Computed values

We ran optB88-vdW//rev-vdW-DF2 on the MoHF4* + H* → MoF4* + H2* step on the (110) surface of Mo (remark: the same calculation in rev-vdW-DF2 missed its lab check; only an estimate, as no saddle converged) and found that its E_a relative to separately adsorbed reactants is 1.79 eV.
When the reaction Ru(cymene)(chd)* + O* → Ru(cyclo[C(C(CH3)2)CHCHC(CH3)CHCH])(chd)* + OH* on Ru(0001) (chd: 1,3-cyclohexadiene, cymene: p-cymene) is calculated with optB88-vdW//rev-vdW-DF2 (remark: the same calculation in rev-vdW-DF2 missed its lab check), the E_a relative to separately adsorbed reactants is 1.49 eV.
When the reaction CH3NC(CH3)NCH2* + O* → CH3NC(CH3)NCH* + OH* on Ir(111) is calculated with rev-vdW-DF2 (remark: this method missed its lab check), the E_a relative to separately adsorbed reactants is 1.38 eV.